Simulation summary

## hcp copper, P = 9 GPa
rSCAN results
average DOS within approximately ±0.2 eV of the Fermi level: 0.293 states/eV per atom
Fermi velocity averaged over the Fermi surface: 10.74 10⁵ m/s

## Sr2FeOsO6 (space group Fm-3m), +3% biaxial strain in the (111) plane
DFT-PBE results
remark: doubtful
average DOS within approximately ±0.2 eV of the Fermi level: 0.547 states/eV per atom
strain energy: 16.03 meV per atom
average in-plane stress (tensile positive): 7.076 GPa

## Ir$_{4}$SiGe (space group P-6m2, no. 187)
DFT-PBEsol results
average DOS within approximately ±0.2 eV of the Fermi level: 0.492 states/eV per atom

## tin monotelluride (SnTe) (space group Pnma, no. 62)
vdW-DF-cx results
average DOS within approximately ±0.2 eV of the Fermi level: 0.031 states/eV per atom

## Cu$_{2}$CdSiO$_{4}$ (space group P-3m1, no. 164)
rVV10 results
average DOS within approximately ±0.2 eV of the Fermi level: 0.399 states/eV per atom
spin polarization near E$_{F}$: -28.12 %
highest spin magnetic moment among all atomic sites: 0.123 Bohr magnetons

## Fe6CoPt (space group P4/mmm), -2% uniaxial strain along [110]
DFT-PBE results
average DOS within approximately ±0.2 eV of the Fermi level: 0.617 states/eV per atom
spin polarization near E$_{F}$: -45.64 %
highest spin magnetic moment among all atomic sites: 2.744 Bohr magnetons
strain energy: 2.265 meV per atom
uniaxial tensile stress (negative in compression): -2.902 GPa

## Ni$_{2}$GaAl$_{2}$ (space group P3m1, no. 156), sheared by +3% between the [11-20] and [0001] axes
PBEsol+SOC results
average DOS within approximately ±0.2 eV of the Fermi level: 0.270 states/eV per atom

## Na$_{2}$TaBiO$_{6}$ (space group P4/mmm, no. 123)
DFT (r2SCAN) results
remark: doubtful
average DOS within approximately ±0.2 eV of the Fermi level: 0.101 states/eV per atom

## tantalum(IV) sulfide (TaS$_{2}$), free-standing 2D crystal, strained +2% along both in-plane axes
WC results
average DOS within approximately ±0.2 eV of the Fermi level: 0.540 states/eV per atom
strain energy: 9.191 meV per atom
mean normal membrane stress (tension positive): 2.263 N/m

## B2 WMo, CsCl-type starting geometry
DFT-PBEsol results
average DOS within approximately ±0.2 eV of the Fermi level: 0.539 states/eV per atom
G$_{H}$: 142.9 GPa
E$_{Hill}$: 370.1 GPa
second-order elastic constant C$_{11}$: 521.6 GPa
second-order elastic constant C$_{12}$: 190.9 GPa
second-order elastic constant C$_{44}$: 129.6 GPa

## CaIrSi$_{3}$ (space group I4mm, no. 107)
DFT-PBEsol results
average DOS within approximately ±0.2 eV of the Fermi level: 0.374 states/eV per atom
Drude ħω_p (rms average over x, y and z): 4.400 eV
ω$_{p}$ (basal plane): 4.183 eV
intraband plasma frequency ω$_{p}$ (E ∥ c): 4.805 eV
⟨ρλ⟩ (orientational average): 15.55 10⁻¹⁶ Ω m²
ρλ figure of merit for basal-plane transport: 17.25 10⁻¹⁶ Ω m²

## VRu$_{5}$Co$_{4}$ (space group P4/mmm, no. 123), cell parameters taken from VFe$_{5}$Co$_{4}$
DFT-PBEsol results
average DOS within approximately ±0.2 eV of the Fermi level: 1.301 states/eV per atom
spin polarization near E$_{F}$: -44.26 %
highest spin magnetic moment among all atomic sites: 1.237 Bohr magnetons

## κ-Fe$_{3}$AlC
DFT (r2SCAN) results
average DOS within approximately ±0.2 eV of the Fermi level: 0.722 states/eV per atom
spin polarization near E$_{F}$: 0.75 %
highest spin magnetic moment among all atomic sites: 1.776 Bohr magnetons

## TaW$_{6}$ (space group I4/mmm, no. 139), (001) biaxial strain, ε = -1.5%
WC results
remark: doubtful
average DOS within approximately ±0.2 eV of the Fermi level: 0.349 states/eV per atom

## Ba3P (space group P63/mcm)
r²SCAN+SOC results
average DOS within approximately ±0.2 eV of the Fermi level: 0.927 states/eV per atom

## B2 SiRu, (001) biaxial strain, ε = -0.8%
AM05 results
average DOS within approximately ±0.2 eV of the Fermi level: 0.111 states/eV per atom
strain energy: 2.977 meV per atom
average in-plane stress (tensile positive): -4.910 GPa

## NbSiAs (space group P4/nmm)
DFT (r2SCAN) results
average DOS within approximately ±0.2 eV of the Fermi level: 0.183 states/eV per atom

## TiWN (space group Cmmm, no. 65)
DFT-PBEsol results
average DOS within approximately ±0.2 eV of the Fermi level: 0.632 states/eV per atom

## CsCl-type LuAu, biaxially strained by -3% in the (111) plane, cell otherwise fixed
revPBE+D3(BJ)+SOC results
average DOS within approximately ±0.2 eV of the Fermi level: 0.484 states/eV per atom
Fermi velocity averaged over the Fermi surface: 6.821 10⁵ m/s

## TiGe (space group Fm-3m, no. 225)
DFT-PBE results
average DOS within approximately ±0.2 eV of the Fermi level: 0.320 states/eV per atom
Fermi velocity averaged over the Fermi surface: 3.497 10⁵ m/s
G$_{H}$: 26.98 GPa
E$_{Hill}$: 74.83 GPa
second-order elastic constant C$_{11}$: 246.6 GPa
second-order elastic constant C$_{12}$: 41.75 GPa

## ZrTl (space group P4/nmm, no. 129), cell parameters taken from ZrAg
DFT (r2SCAN) results
average DOS within approximately ±0.2 eV of the Fermi level: 1.101 states/eV per atom
Fermi velocity averaged over the Fermi surface: 3.165 10⁵ m/s

## Ti$_{2}$AuCuSi$_{4}$ (space group P-4m2, no. 115)
optB86b-vdW results
average DOS within approximately ±0.2 eV of the Fermi level: 0.461 states/eV per atom

## Si$_{3}$C$_{2}$Ge (space group I-4m2, no. 119), biaxially strained by -4.5% in the (001) plane, cell otherwise fixed
vdW-DF-cx results
average DOS within approximately ±0.2 eV of the Fermi level: 0.207 states/eV per atom

## AgCu2In (space group Cmmm), on the lattice of AgCu2Al
WC results
average DOS within approximately ±0.2 eV of the Fermi level: 0.256 states/eV per atom
Fermi velocity averaged over the Fermi surface: 11.23 10⁵ m/s

## NiCu2Zn (space group P4/mmm)
DFT-PBE results
average DOS within approximately ±0.2 eV of the Fermi level: 0.288 states/eV per atom
Fermi velocity averaged over the Fermi surface: 6.231 10⁵ m/s

## SiSn (space group P6$_{3}$/mmc, no. 194)
revTPSS results
average DOS within approximately ±0.2 eV of the Fermi level: 0.542 states/eV per atom
Fermi velocity averaged over the Fermi surface: 9.935 10⁵ m/s

## Ag$_{2}$Ga$_{2}$SSe$_{3}$ (space group P3m1, no. 156)
DFT (LDA) results
average DOS within approximately ±0.2 eV of the Fermi level: 0.308 states/eV per atom

## B2NAs (space group P-6m2), on the lattice of B2NP
LDA+SOC results
average DOS within approximately ±0.2 eV of the Fermi level: 0.003 states/eV per atom

## TaMoC$_{2}$ (space group P4/mmm, no. 123), +1% uniaxial strain parallel to [110]
r²SCAN+D3(BJ) results
average DOS within approximately ±0.2 eV of the Fermi level: 0.445 states/eV per atom
strain energy: 2.105 meV per atom
uniaxial tensile stress (negative in compression): 6.496 GPa

## BaPdNiAs$_{2}$ (space group I-4m2, no. 119)
vdW-DF results
average DOS within approximately ±0.2 eV of the Fermi level: 0.764 states/eV per atom

## ZrTiSe$_{2}$Te$_{2}$ (space group P2/m, no. 10), (001) biaxial strain, ε = -2.4%
LAK results
average DOS within approximately ±0.2 eV of the Fermi level: 0.239 states/eV per atom

## Sn$_{2}$S$_{3}$Se (space group P3m1, no. 156), cell parameters taken from W$_{2}$S$_{3}$Se
DFT (LDA) results
average DOS within approximately ±0.2 eV of the Fermi level: 0.487 states/eV per atom